First-principles data

When AlP (F-43m) at ambient pressure is measured, the density is 2.424 g/cm³. Calculations on B8 AlP (at 2 GPa, starting from the NiAs-type structure) with rev-vdW-DF2 yield a crystallographic density D_x of 3.024 g cm⁻³, a mean nearest-neighbour (NN) spacing of 2.515 Å and a shortest Al nearest-neighbor distance of 2.515 Å.
With LDA, we obtain for Cr3AlN (Pm-3m) (in the Cr3GaN lattice) a magnetic moment per atom of 0.00 μ_B/atom.
With PBE, we obtain for RbMnSn4 (Pnma) a formation enthalpy of 0.02 eV/atom.
Calculations on ordered Ge0.875Si0.125 (P3m1) with MACE-MPA-0 (machine-learned potential) yield a V/N of 23.0 Å³/atom.
Calculations on MgAl3 (Cmmm) ((001)-plane biaxial strain: +1.5%) with PBE+D4 (remark: doubtful) yield a ΔE vs. the undeformed cell of 3.131 meV atom⁻¹.
With PET-OMAD-S (machine-learned potential), we obtain for a 2D sheet of ordered W0.5Mo0.5S2 (ε_biax = +0.75% in plane) a ΔE vs. the undeformed cell of 1.731 meV atom⁻¹ and a mean in-plane stress (σ_xx + σ_yy)/2 (negative in compression) of 1.285 N/m.
Calculations on BaPd2Sb2 (P4/mmm) (+2% biaxial strain in the (001) plane, other dimensions held) with LDA yield a calculated band gap E_g of 0.00 eV.
With PBEsol, we obtain for cubic pyrochlore Ca2Ta2O7 ((111)-plane biaxial strain: +1.5%) an orientationally averaged effective hole mass (harmonic average) of 1.592 m0, a ΔE vs. the undeformed cell of 5.634 meV atom⁻¹ and an average of the two in-plane principal stresses (tension taken as positive) of 4.902 GPa.
With r2SCAN, we obtain for AgFe5O8 (Pmna) a maximum site-projected spin moment of 4.020 μB.
Calculations on w-BAs with optB88-vdW yield an orientationally averaged effective hole mass (harmonic average) of 0.287 m0.
Calculations on VCr2O3F3 (Pmn21) with PBE+U yield a maximum site-projected spin moment of 2.980 μB.
With AM05, we obtain for BeHg3Zn2Te6 (Cm) (remark: doubtful: it includes the strain energy of another functional's geometry) a formation enthalpy of -0.24 eV/atom.
Calculations on CdRuP2 (R3m) (in the ZnRuP2 lattice) with PBE yield an electronic density of states near the Fermi level (within about 0.2 eV) of 0.806 states/eV per atom and an average Fermi velocity of 3.845 10⁵ m/s.
Calculations on Ga4As3Bi (Pmm2) ((001)-plane biaxial strain: +0.75%) with RPBE yield an electronic density of states near the Fermi level (within about 0.2 eV) of 0.010 states/eV per atom.
With PBEsol, we obtain for hcp Cu (P63/mmc) (+2.25% biaxial strain in the (10-10) plane, other dimensions held) a mean nearest-neighbour (NN) spacing of 2.538 Å, a shortest bond length from Cu to its first coordination sphere of 2.538 Å and a longest Cu–X distance (X = first-shell neighbor) of 2.580 Å.
With MACE-MPA-0 (machine-learned potential), we obtain for RhCuAl2 (P4mm) a V/N of 14.0 Å³/atom.